Calculated properties

tetragonal BiAl2S4 in P4/nnc, No. 126 / AMSET without the carriers' screening of phonons (r2SCAN's bands fitted to HSE06's, with spin-orbit coupling) / share of polar phonons in the pure crystal's scattering of electrons at 900 K: 98 % / ratio of the best axis's peak power factor with electrons at 900 K by AMSET to the worst axis's at that doping: 1.3 / peak power factor with electrons at 900 K by AMSET along the best axis: 1.2 μW/(cm K²) / conductivity with 10¹⁹ electrons per cm³ at 900 K by AMSET: 1 S/cm / mobility with 10¹⁹ electrons per cm³ at 900 K by AMSET: 1 cm²/(V s)
tetragonal CuBS2 in I-42d, No. 122 / AMSET without the carriers' screening of phonons (r2SCAN's bands fitted to HSE06's, with spin-orbit coupling) / share of polar phonons in the pure crystal's scattering of electrons at 900 K: 92 % / ratio of the best axis's peak power factor with electrons at 900 K by AMSET to the worst axis's at that doping: 1.2 / peak power factor with electrons at 900 K by AMSET along the best axis: 32.7 μW/(cm K²) / conductivity with 10¹⁹ electrons per cm³ at 900 K by AMSET: 92 S/cm / mobility with 10¹⁹ electrons per cm³ at 900 K by AMSET: 57 cm²/(V s)
monoclinic NaZn(SO4)F in C2/c, No. 15 / AMSET without the carriers' screening of phonons (r2SCAN's bands fitted to HSE06's, with spin-orbit coupling) / share of polar phonons in the pure crystal's scattering of electrons at 900 K: 98 % / ratio of the best axis's peak power factor with electrons at 900 K by AMSET to the worst axis's at that doping: 1.1 / peak power factor with electrons at 900 K by AMSET along the best axis: 1.1 μW/(cm K²) / conductivity with 10¹⁹ electrons per cm³ at 900 K by AMSET: 3 S/cm / mobility with 10¹⁹ electrons per cm³ at 900 K by AMSET: 2 cm²/(V s)
pyrite-type MgSe2 / AMSET without the carriers' screening of phonons (r2SCAN's bands fitted to HSE06's, with spin-orbit coupling) / share of polar phonons in the pure crystal's scattering of electrons at 900 K: 94 % / ratio of the best axis's peak power factor with electrons at 900 K by AMSET to the worst axis's at that doping: 1.0 / peak power factor with electrons at 900 K by AMSET along the best axis: 15.6 μW/(cm K²) / conductivity with 10¹⁹ electrons per cm³ at 900 K by AMSET: 8 S/cm / mobility with 10¹⁹ electrons per cm³ at 900 K by AMSET: 5 cm²/(V s)
tetragonal MgBeSe2 in I-42d, No. 122 / AMSET without the carriers' screening of phonons (r2SCAN's bands fitted to HSE06's, with spin-orbit coupling) / share of polar phonons in the pure crystal's scattering of electrons at 900 K: 97 % / ratio of the best axis's peak power factor with electrons at 900 K by AMSET to the worst axis's at that doping: 1.3 / peak power factor with electrons at 900 K by AMSET along the best axis: 12.2 μW/(cm K²) / conductivity with 10¹⁹ electrons per cm³ at 900 K by AMSET: 30 S/cm / mobility with 10¹⁹ electrons per cm³ at 900 K by AMSET: 19 cm²/(V s)
tetragonal Tl2HgSnTe4 in I-42m, No. 121 / AMSET without the carriers' screening of phonons (r2SCAN's bands fitted to HSE06's, with spin-orbit coupling) / share of polar phonons in the pure crystal's scattering of electrons at 900 K: 97 % / ratio of the best axis's peak power factor with electrons at 900 K by AMSET to the worst axis's at that doping: 1.4 / peak power factor with electrons at 900 K by AMSET along the best axis: 18.9 μW/(cm K²) / conductivity with 10¹⁹ electrons per cm³ at 900 K by AMSET: 84 S/cm / mobility with 10¹⁹ electrons per cm³ at 900 K by AMSET: 46 cm²/(V s)
Ga2GeS in I-42d, temperature: 900, bands: hse06, carriers: electrons, doping: 19 / AMSET without the carriers' screening of phonons (r2SCAN's bands fitted to HSE06's, with spin-orbit coupling) / share of polar phonons in the pure crystal's scattering of electrons at 900 K: 87 % / rate at which polar phonons scatter electrons in the pure crystal at 900 K: 41.1 per ps / Seebeck coefficient with 10¹⁹ electrons per cm³ at 900 K by AMSET: -220 μV/K
tetragonal CuHg2AlTe4 in I-4, No. 82, temperature: 900, bands: hse06, carriers: electrons, doping: 19 / AMSET without the carriers' screening of phonons (r2SCAN's bands fitted to HSE06's, with spin-orbit coupling) / share of polar phonons in the pure crystal's scattering of electrons at 900 K: 94 % / rate at which polar phonons scatter electrons in the pure crystal at 900 K: 72.5 per ps / Seebeck coefficient with 10¹⁹ electrons per cm³ at 900 K by AMSET: -159 μV/K
Cu2ZnSiSe3S in Cm / AMSET without the carriers' screening of phonons (r2SCAN's bands fitted to HSE06's, with spin-orbit coupling) / share of polar phonons in the pure crystal's scattering of electrons at 900 K: 92 % / ratio of the best axis's peak power factor with electrons at 900 K by AMSET to the worst axis's at that doping: 1.4 / peak power factor with electrons at 900 K by AMSET along the best axis: 9.0 μW/(cm K²) / conductivity with 10¹⁹ electrons per cm³ at 900 K by AMSET: 118 S/cm / mobility with 10¹⁹ electrons per cm³ at 900 K by AMSET: 74 cm²/(V s)
rhombohedral ZnAlAsSe in R3m, No. 160 / AMSET without the carriers' screening of phonons (r2SCAN's bands fitted to HSE06's, with spin-orbit coupling) / share of polar phonons in the pure crystal's scattering of electrons at 900 K: 95 % / ratio of the best axis's peak power factor with electrons at 900 K by AMSET to the worst axis's at that doping: 1.2 / peak power factor with electrons at 900 K by AMSET along the best axis: 23.2 μW/(cm K²) / conductivity with 10¹⁹ electrons per cm³ at 900 K by AMSET: 138 S/cm / mobility with 10¹⁹ electrons per cm³ at 900 K by AMSET: 86 cm²/(V s)
ilmenite-type ZnTiO3 / AMSET without the carriers' screening of phonons (r2SCAN's bands fitted to HSE06's, with spin-orbit coupling) / share of polar phonons in the pure crystal's scattering of electrons at 900 K: 96 % / ratio of the best axis's peak power factor with electrons at 900 K by AMSET to the worst axis's at that doping: 2.2 / peak power factor with electrons at 900 K by AMSET along the best axis: 5.1 μW/(cm K²) / conductivity with 10¹⁹ electrons per cm³ at 900 K by AMSET: 1 S/cm / mobility with 10¹⁹ electrons per cm³ at 900 K by AMSET: 0.0 cm²/(V s)
rocksalt MgSe / AMSET without the carriers' screening of phonons (r2SCAN's bands fitted to HSE06's, with spin-orbit coupling) / share of polar phonons in the pure crystal's scattering of electrons at 900 K: 98 % / ratio of the best axis's peak power factor with electrons at 900 K by AMSET to the worst axis's at that doping: 1.0 / peak power factor with electrons at 900 K by AMSET along the best axis: 9.9 μW/(cm K²) / conductivity with 10¹⁹ electrons per cm³ at 900 K by AMSET: 25 S/cm / mobility with 10¹⁹ electrons per cm³ at 900 K by AMSET: 16 cm²/(V s)
monoclinic Zn3Se2S in Cc, No. 9 / AMSET without the carriers' screening of phonons (r2SCAN's bands fitted to HSE06's, with spin-orbit coupling) / share of polar phonons in the pure crystal's scattering of electrons at 900 K: 95 % / ratio of the best axis's peak power factor with electrons at 900 K by AMSET to the worst axis's at that doping: 1.0 / peak power factor with electrons at 900 K by AMSET along the best axis: 4.9 μW/(cm K²) / conductivity with 10¹⁹ electrons per cm³ at 900 K by AMSET: 95 S/cm / mobility with 10¹⁹ electrons per cm³ at 900 K by AMSET: 60 cm²/(V s)
chalcopyrite ZnGeP2 in I-42d / AMSET without the carriers' screening of phonons (r2SCAN's bands fitted to HSE06's, with spin-orbit coupling) / share of polar phonons in the pure crystal's scattering of electrons at 900 K: 89 % / ratio of the best axis's peak power factor with electrons at 900 K by AMSET to the worst axis's at that doping: 1.2 / peak power factor with electrons at 900 K by AMSET along the best axis: 88.2 μW/(cm K²) / conductivity with 10¹⁹ electrons per cm³ at 900 K by AMSET: 104 S/cm / mobility with 10¹⁹ electrons per cm³ at 900 K by AMSET: 65 cm²/(V s)
orthorhombic Cd3Te2S in Cmc2_1, No. 36, temperature: 900, bands: hse06, carriers: electrons, doping: 19 / AMSET without the carriers' screening of phonons (r2SCAN's bands fitted to HSE06's, with spin-orbit coupling) / share of polar phonons in the pure crystal's scattering of electrons at 900 K: 94 % / rate at which polar phonons scatter electrons in the pure crystal at 900 K: 118.8 per ps / conductivity with 10¹⁹ electrons per cm³ at 900 K by AMSET: 127 S/cm / Seebeck coefficient with 10¹⁹ electrons per cm³ at 900 K by AMSET: -188 μV/K
rhombohedral ordered Cd0.5Zn0.5Se0.5S0.5 in R3m, No. 160 / AMSET without the carriers' screening of phonons (r2SCAN's bands fitted to HSE06's, with spin-orbit coupling) / share of polar phonons in the pure crystal's scattering of electrons at 900 K: 97 % / ratio of the best axis's peak power factor with electrons at 900 K by AMSET to the worst axis's at that doping: 1.0 / peak power factor with electrons at 900 K by AMSET along the best axis: 4.5 μW/(cm K²) / conductivity with 10¹⁹ electrons per cm³ at 900 K by AMSET: 82 S/cm / mobility with 10¹⁹ electrons per cm³ at 900 K by AMSET: 51 cm²/(V s)
cubic CaPo in Fm-3m, No. 225 / AMSET without the carriers' screening of phonons (r2SCAN's bands fitted to HSE06's, with spin-orbit coupling) / share of polar phonons in the pure crystal's scattering of electrons at 900 K: 97 % / ratio of the best axis's peak power factor with electrons at 900 K by AMSET to the worst axis's at that doping: 1.0 / peak power factor with electrons at 900 K by AMSET along the best axis: 16.8 μW/(cm K²) / conductivity with 10¹⁹ electrons per cm³ at 900 K by AMSET: 24 S/cm / mobility with 10¹⁹ electrons per cm³ at 900 K by AMSET: 15 cm²/(V s)
tetragonal TlLaF4 in P4/mmm, No. 123 / AMSET without the carriers' screening of phonons (r2SCAN's bands fitted to HSE06's, with spin-orbit coupling) / share of polar phonons in the pure crystal's scattering of electrons at 900 K: 94 % / ratio of the best axis's peak power factor with electrons at 900 K by AMSET to the worst axis's at that doping: 21.0 / peak power factor with electrons at 900 K by AMSET along the best axis: 3.7 μW/(cm K²) / conductivity with 10¹⁹ electrons per cm³ at 900 K by AMSET: 3 S/cm / mobility with 10¹⁹ electrons per cm³ at 900 K by AMSET: 2 cm²/(V s)
tetragonal Cd2PI in I-42d, No. 122 / AMSET without the carriers' screening of phonons (r2SCAN's bands fitted to HSE06's, with spin-orbit coupling) / share of polar phonons in the pure crystal's scattering of electrons at 900 K: 97 % / ratio of the best axis's peak power factor with electrons at 900 K by AMSET to the worst axis's at that doping: 1.2 / peak power factor with electrons at 900 K by AMSET along the best axis: 3.0 μW/(cm K²) / conductivity with 10¹⁹ electrons per cm³ at 900 K by AMSET: 53 S/cm / mobility with 10¹⁹ electrons per cm³ at 900 K by AMSET: 33 cm²/(V s)
tetragonal RbMg4P3 in P4/mmm, No. 123 / AMSET without the carriers' screening of phonons (r2SCAN's bands fitted to HSE06's, with spin-orbit coupling) / share of polar phonons in the pure crystal's scattering of electrons at 900 K: 98 % / ratio of the best axis's peak power factor with electrons at 900 K by AMSET to the worst axis's at that doping: 6.0 / peak power factor with electrons at 900 K by AMSET along the best axis: 7.6 μW/(cm K²) / conductivity with 10¹⁹ electrons per cm³ at 900 K by AMSET: 16 S/cm / mobility with 10¹⁹ electrons per cm³ at 900 K by AMSET: 10 cm²/(V s)
CdV2O6 in Pbcn / AMSET without the carriers' screening of phonons (r2SCAN's bands fitted to HSE06's, with spin-orbit coupling) / share of polar phonons in the pure crystal's scattering of electrons at 900 K: 99 % / ratio of the best axis's peak power factor with electrons at 900 K by AMSET to the worst axis's at that doping: 3.3 / peak power factor with electrons at 900 K by AMSET along the best axis: 1.7 μW/(cm K²) / conductivity with 10¹⁹ electrons per cm³ at 900 K by AMSET: 0.00 S/cm / mobility with 10¹⁹ electrons per cm³ at 900 K by AMSET: 0.0 cm²/(V s)
spinel ZnIn2O4 / AMSET without the carriers' screening of phonons (r2SCAN's bands fitted to HSE06's, with spin-orbit coupling) / share of polar phonons in the pure crystal's scattering of electrons at 900 K: 99 % / ratio of the best axis's peak power factor with electrons at 900 K by AMSET to the worst axis's at that doping: 1.0 / peak power factor with electrons at 900 K by AMSET along the best axis: 3.1 μW/(cm K²) / conductivity with 10¹⁹ electrons per cm³ at 900 K by AMSET: 36 S/cm / mobility with 10¹⁹ electrons per cm³ at 900 K by AMSET: 23 cm²/(V s)
clinopyroxene MgGeO3 / AMSET without the carriers' screening of phonons (r2SCAN's bands fitted to HSE06's, with spin-orbit coupling) / share of polar phonons in the pure crystal's scattering of electrons at 900 K: 99 % / ratio of the best axis's peak power factor with electrons at 900 K by AMSET to the worst axis's at that doping: 1.2 / peak power factor with electrons at 900 K by AMSET along the best axis: 2.4 μW/(cm K²) / conductivity with 10¹⁹ electrons per cm³ at 900 K by AMSET: 15 S/cm / mobility with 10¹⁹ electrons per cm³ at 900 K by AMSET: 9 cm²/(V s)
hexagonal La3AgSnS7 in P6_3, No. 173 / AMSET without the carriers' screening of phonons (r2SCAN's bands fitted to HSE06's, with spin-orbit coupling) / share of polar phonons in the pure crystal's scattering of electrons at 900 K: 95 % / ratio of the best axis's peak power factor with electrons at 900 K by AMSET to the worst axis's at that doping: 5.2 / peak power factor with electrons at 900 K by AMSET along the best axis: 7.8 μW/(cm K²) / conductivity with 10¹⁹ electrons per cm³ at 900 K by AMSET: 3 S/cm / mobility with 10¹⁹ electrons per cm³ at 900 K by AMSET: 2 cm²/(V s)